DFT results

| compound | space group | case | functional | remark | result |
|---|---|---|---|---|---|
| ditantalum carbide (Ta2C) | P-3m1 | Al_C defect | DFT (r2SCAN) | - | Bader charge of Al 0.71 e; magnetic moment of Al 0.0 μB; relaxation volume 12.5 Å³; shortest Al-Ta distance 2.39 Å |
| gaseous Ir(acac) | - | name: (acetylacetonato)iridium | r2SCAN-D4//ωB97X-D3(BJ) | not checked against measurements; a ground state's spin is unsure | adiabatic electron affinity 0.74 eV |
| the gas-phase ion-pair formation e⁻ + BMe2(NH3) → BMe2⁻ + NH3⁺ + e⁻ | - | - | r2SCAN-D4//ωB97X-D3(BJ) | not checked against measurements | thermochemical threshold energy at 0 K 10.93 eV |
| F interstitial defect in a low-density amorphous InGaZnO4 network (5.53 g cm⁻³) | - | fluoride site in the -1 state, F–cation distances 1.92 Å (Zn), 2.02 Å (Zn), 2.39 Å (In), EF at the CB edge, w.r.t. ½F2 | DFT (r2SCAN) | a learned potential made the glass; not checked against measurements; one site in one model | formation energy (charge -1) -3.43 eV |
| diamond-cubic Ge | Fd-3m | C on Ge's site, neutral | PBEsol (partly with r2SCAN force constants) + T-matrix | not checked against measurements; the host's gap nearly or wholly closes in this functional; sensitive to a small gap between the defect's levels | resonant phonon-scattering frequency 3.5 THz |
| Ta substituting for one Mo atom at a depth of 1.1 Å in Si-terminated tetragonal MoSi2(112) | - | - | BEEF-vdW on rescaled rev-vdW-DF2 geometries | the same calculation in rev-vdW-DF2 missed its lab check on pure metals | substitution energy (Ta taken from solid Ta, Mo returned to solid Mo) 0.34 eV; segregation energy (from the like site 5.0 Å deep, negative if this site is favored) -0.21 eV |
| diamond cubic elemental silicon | - | O_i-C_i complex, charge +1, spin 1/2, about Cs symmetry, nucleus: Si with 4 Si at 2.33 to 2.36 Å, 3.16 Å from the atom with the most spin, mean of 2 alike | PBEsol on HSE06 geometries | sensitive to the k-mesh; the isotropic part lacks core polarization | isotropic ²⁹Si hyperfine coupling a -14.4 MHz; axial ²⁹Si hyperfine coupling b (A∥ = a + 2b) -3.76 MHz |
| Ru(0001) surface covered by disordered RuO2 with 3.8 OH/nm² (Ru native-oxide model) | - | reaction HfCl4 → HfCl3* + Cl* at a full inhibitor layer of acetic acid (bound by AcOH + OH* → C2H3O2* + H2O; 3.8 per nm²), less one molecule per cell,, lateral cell area: 1.57 nm² | r2SCAN+rVV10 | not checked against measurements; one patch of a glass that a learned potential made; the reference layer relaxed to a lower form | transition-state energy (relative to the separated reactants) -1.52 eV; activation barrier (from the adsorbed state) 0.34 eV; shift of the transition-state energy by the inhibitor (inhibited less uninhibited surface, each at its best site) 0.68 eV; reaction energy (from the separated reactants to the adsorbed products) -1.53 eV |